First-principles data

aqueous cleavage of the Si-Si bond of SiH2(OH)-SiH2CH3 (a cluster model of carbon-doped silicon) by water, in neat water with 3 additional explicit waters, direct route without adduct formation | DLPNO-CCSD(T)/CBS//B3LYP-D4 plus ωB97M-V/SMD solvation (remark: this method missed its lab check; the change with temperature is unreliable) | log10(k_Eyring/s⁻¹) per bond at 80 °C in pure water: -9.2 | log10(k_Eyring/s⁻¹) per bond at 160 °C in pure water: -6.5
Si substituting for Sc at the Σ5 (310)[001] symmetric tilt grain boundary in L12 Al3Sc, 1.89 solute atoms per nm² | r2SCAN + Landauer transport (remark: this method missed its lab check on pure metals' clean boundaries; the solute changed the boundary's structure; may not be converged) | ΔRA relative to the clean boundary: 0.070 fΩ m² | RA product: 1.86 fΩ m² | mean electron reflectance: 51.8 % | Landauer–Büttiker conductance per unit area: 0.2784 ×10¹⁵ S/m²
missing O atom near the interface of an Al2SiO5 film on GaN(0001), 0.8 Å into the amorphous Al2SiO5 from interface 1, the Ga face, (0001), of GaN against Al2SiO5, total charge +1, reaction: H in the O vacancy → the vacancy + H on a nearby anion | HSE06 + transition-state theory with a kT/h prefactor (remark: one path at one site in one model; not checked against measurements) | log10 of the forward rate constant (s⁻¹) from the ZPE-corrected barrier at 125 °C: -18.9 | log10 of the forward rate constant (s⁻¹) from the ZPE-corrected barrier at 400 °C: -5.7
bare Cu(111), Ge atom (bonded to 3 Cu of the surface) of reacted GeCl2 (split into Ge (on Cu) and 2 × Cl (on Cu)), coverage 1.14 per nm² | r2SCAN+rVV10 (remark: other products may be lower) | shortest Ge–Cu_surf bond distance: 2.35 angstrom | maximum Ge–Cu bond distance to the substrate: 2.36 angstrom | height relative to the topmost heavy atom of the surface before adsorption: 1.8 angstrom